Within r2SCAN, PtIrZr$_{4}$ (space group P4/mcc) is found to have a unscreened plasma energy of free electrons of 2.52 eV, a least unscreened plasma energy over polarisations of 2.42 eV, a lowest plasmon of 15.06 eV, a plasmonic quality −ε1/ε2 at 633 nm of 0.24, a sunlight absorbed by an opaque piece of 38 % and a daylight through a 10 nm film of 24 %.

Ga$_{2}$Pt$_{2}$Ti (space group Pmmn) was studied in r2SCAN, where its unscreened plasma energy of free electrons equals 3.67 eV, its least unscreened plasma energy over polarisations equals 1.75 eV, its lowest plasmon equals 15.06 eV, its sunlight absorbed by an opaque piece equals 45 %, its daylight through a 10 nm film equals 20 % and its width of hyperbolic range equals 0.00 eV.

Within r2SCAN, Pd2RhSn (space group I-4m2) is found to have a unscreened plasma energy of free electrons of 5.04 eV, a least unscreened plasma energy over polarisations of 4.99 eV, a lowest plasmon of 17.82 eV, a plasmonic quality −ε1/ε2 at 633 nm of 0.15, a sunlight absorbed by an opaque piece of 40 % and a daylight through a 10 nm film of 25 %.

VNb$_{6}$Ti (space group Cmmm) was studied in r2SCAN, where its unscreened plasma energy of free electrons equals 5.70 eV, its least unscreened plasma energy over polarisations equals 5.27 eV, its lowest plasmon equals 10.49 eV, its plasmonic quality −ε1/ε2 at 633 nm equals 0.24, its sunlight absorbed by an opaque piece equals 32 % and its daylight through a 10 nm film equals 22 %.

Within r2SCAN, PtMgGe (space group F-43m) is found to have a unscreened plasma energy of free electrons of 7.29 eV, a lowest plasmon of 16.13 eV, a plasmonic quality −ε1/ε2 at 633 nm of 2.6, a sunlight absorbed by an opaque piece of 25 %, a daylight through a 10 nm film of 58 % and a mean interband ε2 from 800 to 2500 nm of 22.

Within r2SCAN, Au$_{4}$Cu$_{15}$Pt (space group P4/mmm) is found to have a unscreened plasma energy of free electrons of 6.50 eV, a least unscreened plasma energy over polarisations of 6.27 eV, a plasmonic quality −ε1/ε2 at 633 nm of 1.0, a sunlight absorbed by an opaque piece of 24 %, a daylight through a 10 nm film of 35 % and a width of hyperbolic range of 0.00 eV.

Ru$_{4}$YP$_{2}$ (space group P4$_{2}$/mnm) was studied in r2SCAN, where its unscreened plasma energy of free electrons equals 2.90 eV, its least unscreened plasma energy over polarisations equals 2.69 eV, its lowest plasmon equals 20.90 eV, its sunlight absorbed by an opaque piece equals 41 %, its daylight through a 10 nm film equals 15 % and its width of hyperbolic range equals 0.00 eV.

Zn$_{11}$Dy$_{3}$ (space group Immm) was studied in r2SCAN, where its unscreened plasma energy of free electrons equals 4.25 eV, its least unscreened plasma energy over polarisations equals 3.57 eV, its lowest plasmon equals 13.45 eV, its plasmonic quality −ε1/ε2 at 633 nm equals 0.45, its sunlight absorbed by an opaque piece equals 36 % and its daylight through a 10 nm film equals 23 %.

Within r2SCAN, Pt$_{3}$Fe$_{2}$V$_{3}$ (space group Immm) is found to have a unscreened plasma energy of free electrons of 4.12 eV, a least unscreened plasma energy over polarisations of 2.90 eV, a lowest plasmon of 11.63 eV, a sunlight absorbed by an opaque piece of 40 %, a daylight through a 10 nm film of 15 % and a width of hyperbolic range of 0.00 eV.

Within r2SCAN, Ag$_{6}$Y$_{2}$La (space group P6/mmm) is found to have a unscreened plasma energy of free electrons of 4.53 eV, a least unscreened plasma energy over polarisations of 3.83 eV, a lowest plasmon of 10.17 eV, a plasmonic quality −ε1/ε2 at 633 nm of 1.2, a sunlight absorbed by an opaque piece of 31 % and a daylight through a 10 nm film of 42 %.

Ga$_{4}$ZnNi$_{2}$ (space group R-3m) was studied in r2SCAN, where its unscreened plasma energy of free electrons equals 6.51 eV, its least unscreened plasma energy over polarisations equals 4.32 eV, its lowest plasmon equals 14.50 eV, its plasmonic quality −ε1/ε2 at 633 nm equals 0.43, its sunlight absorbed by an opaque piece equals 30 % and its daylight through a 10 nm film equals 27 %.

Within r2SCAN, Ir$_{4}$RhNi (space group P4/mmm) is found to have a unscreened plasma energy of free electrons of 8.05 eV, a least unscreened plasma energy over polarisations of 7.43 eV, a plasmonic quality −ε1/ε2 at 633 nm of 0.73, a sunlight absorbed by an opaque piece of 20 %, a daylight through a 10 nm film of 10 % and a width of hyperbolic range of 0.00 eV.